DFT results

[rVV10] monoclinic SnTi2ZrS8 (space group P2/m), substitutional Nb on the Sn site, 1 out of 4: substitution energy = -2.39 eV
[optB86b-vdW] NaCl-type indium phosphide, substitutional Pd on the In site, 1 out of 16 (remark: doubtful: it includes the strain energy of another functional's geometry): substitution energy = -0.38 eV